First-principles data

crystal; experiment; theory; remark; result
I41/amd BaCu2O2(100) on Pmc21 AlGaN2(100) [wurtzite (11-20)]; -; r2SCAN+rVV10 with HSE06 band edges; -; "VBO (BaCu2O2 − AlGaN2) -0.0336 eV; CBO (BaCu2O2 − AlGaN2) -1.84 eV"
P63/mmc MoSe2(0001) on Pm-3m CsPbCl3(100); -; r2SCAN+rVV10 with HSE06 band edges; -; "VBO (MoSe2 − CsPbCl3) -0.548 eV; CBO (MoSe2 − CsPbCl3) -0.699 eV"
Ag–Si(111) interface; Ag on Si: Schottky barrier for electrons = 0.76 eV (film, n-type, epitaxial metal layer), Schottky barrier for holes = 0.55 eV (p-type); r2SCAN with HSE06 band edges; -; "electron barrier height 0.670 eV; hole barrier height 0.449 eV"
bcc Nb(110)/tetragonal TlSe(110) interface; -; r2SCAN+rVV10; -; "shortest interfacial contact distance 2.51 Å; interface dipole barrier 0.818 eV"
Fm-3m Ag(100) on C2/m BiSe2(100); -; r2SCAN+rVV10; -; shortest interfacial contact distance 2.67 Å
cubic BaF2(111)/HfO2(010) (Pbca) interface; -; r2SCAN+rVV10; -; "work of separation 1.48 J m⁻²; shortest interfacial contact distance 2.05 Å; interface dipole barrier -1.39 eV"
cubic ZrN(100)/hexagonal AlB2(10-11) interface; -; r2SCAN+rVV10; -; "work of separation 1.88 J m⁻²; shortest interfacial contact distance 2.08 Å; contact potential difference Φ(ZrN) − Φ(AlB2) -2.27 eV"
tetragonal CuMnAs(001)/chalcopyrite CuInTe2(001) interface; -; r2SCAN+rVV10; -; "shortest interfacial contact distance 2.54 Å; interface dipole barrier -1.16 eV"
orthorhombic Nb2B3(010)/monoclinic Te2O5(001) interface; -; r2SCAN+rVV10; this method failed a lab check: work of separation; work of separation 2.86 J m⁻²
monolayer HfS2 on Pb(111); -; r2SCAN+rVV10 with HSE06 band edges; this method failed a lab check: a barrier's change between two contacts, against spectra; "electron barrier height 0.250 eV; hole barrier height 1.80 eV"
NaTaO3/KTa0.25Sb0.75O3 interface, coherently strained to (001)-oriented NaTaO3; -; a dielectric-dependent hybrid + SOC; this method failed a lab check: barrier for electrons; CBO (KTa0.25Sb0.75O3 − NaTaO3) -1.10 eV
rhombohedral RbErO2(10-11)/tetragonal CdGeAs2(110) interface; -; r2SCAN+rVV10; -; "work of separation 0.748 J m⁻²; shortest interfacial contact distance 1.94 Å; interface dipole barrier -4.13 eV"